Compound & Case & Theory & Remark & Result \\
\hline
O interstitial in amorphous InGaZnO$_{4}$ (cooling rate 3 K/ps) & at a site where it rests at charge 0 as a peroxide ion, with O bonded to Zn at 1.97 Å, Ga at 2.11 Å, In at 2.29 Å, and O bonded to Zn at 2.08 Å, Zn at 2.14 Å, Fermi level at the conduction band minimum, against ½O2 & DD-PBE0 & a learned potential made the glass; not checked against measurements, and a related check on crystals missed; one site in one model & formation energy of the defect in the -2 charge state -1.77 eV \\
CH$_{3}$CCHC(C)O on Mo(321) & - & rev-vdW-DF2 & this method missed its lab check & reaction energy to form it from the gases CH$_{4}$, H$_{2}$O and H$_{2}$ 3.09 eV \\
MoH2 adsorbed on Si-terminated hexagonal MoSi2(10-11) & - & RPBE//rev-vdW-DF2 & the same calculation in rev-vdW-DF2 missed its lab check; the surface itself rearranges; an adsorbed atom has sunk below the surface & E$_{f}$ relative to Mo(s) and H$_{2}$(g) 0.58 eV \\
O-site Cl in amorphous Ga-Zn mixed oxide ([Ga]:[Zn] = 1:5) & on a threefold O site with Ga (1.82, 1.84 Å) and Zn (1.98 Å) neighbors in the defect-free host, Fermi energy at the conduction band edge, with respect to ½Cl$_{2}$ and ½O$_{2}$ & HISS & a learned potential made the glass; not checked against measurements; one site in one model; the ion has left its site, so it's more like an interstitial near a neutral vacancy & formation energy of the defect in the -1 charge state 1.78 eV \\
ZrI adsorbed on Si-terminated ZrSi2(021) (axes c < a < b) & - & optB88-vdW//rev-vdW-DF2 & the same calculation in rev-vdW-DF2 missed its lab check & formation energy, ΔE$_{form}$, using solid Zr, HI gas and H$_{2}$ gas as references -2.78 eV \\
Co(CH$_{3}$NC(CH$_{3}$)NCH$_{2}$)* on Al/Co-terminated CoAl(110) & - & rev-vdW-DF2 & this method missed its lab check; the program warned about an electronic state & energy of formation from Co(s), CH$_{4}$(g), NH$_{3}$(g) and H$_{2}$(g) 4.04 eV \\
O-site F in amorphous In-Ga mixed oxide ([In]:[Ga] = 3:1) & site: O, original coordination: 2 Ga (1.89, 1.98 Å) + 2 In (2.15, 2.45 Å), Fermi level: CBM, reference states: ½F$_{2}$ and ½O$_{2}$ & r2SCAN & a learned potential made the glass; not checked against measurements; one site in one model; in a larger cell the conduction band may take its electrons & formation energy of the defect in the -1 charge state 2.24 eV \\
oxygen vacancy (V_O) close to the interface between amorphous HfO$_{2}$ and amorphous InGa$_{3}$Zn$_{2}$O$_{8}$ & distance to interface 1 = 5.0 Å, in a-InGa$_{3}$Zn$_{2}$O$_{8}$, neighbors 2 × Ga, 1 × Zn, E$_{F}$ − E$_{VBM}$(a-InGa$_{3}$Zn$_{2}$O$_{8}$) = 0, μ from the O$_{2}$ molecule & HISS & one site in one model; includes a wider rearrangement of the stack; a lower structure may be missing; not checked against measurements & formation energy, charge state +2 -4.43 eV \\
F occupying the oxygen site in a-In$_{2}$O$_{3}$ & O site with In nearest neighbors at 2.13, 2.14, 2.31 and 2.34 Å before doping, E$_{C}$ − E$_{F}$ = 0, energies referred to ½F$_{2}$ and ½O$_{2}$ & DD-PBE0 & a learned potential made the glass; not checked against measurements; one site in one model & formation energy of the defect in the +1 charge state -0.92 eV \\
missing O atom near the interface of amorphous SiO$_{2}$ with amorphous InGaZnO$_{4}$, atomistic model 2 & distance to interface 2 = 0.5 Å, in a-InGaZnO$_{4}$, neighbors 2 × In, 1 × Si, E$_{F}$ − E$_{VBM}$(a-InGaZnO$_{4}$) = 0, μ from the O$_{2}$ molecule & HSE06 & one site in one model; the defect moves or rebonds away from this site; not converged with the cell's size; a lower structure may be missing; not checked against measurements & formation energy, charge state +2 -1.49 eV \\
AlCpCl adsorbed on Al/Ni-terminated NiAl(110) & - & optB88-vdW//rev-vdW-DF2 & the same calculation in rev-vdW-DF2 missed its lab check & energy of formation from Al(s), CH$_{4}$(g), HCl(g) and H$_{2}$(g) 3.08 eV \\
CH$_{3}$CHCH on Ir(111) & - & optB88-vdW//rev-vdW-DF2 & the same calculation in rev-vdW-DF2 missed its lab check; some starts fell apart, so it may be short-lived & energy of formation from CH$_{4}$(g) and H$_{2}$(g) 1.79 eV \\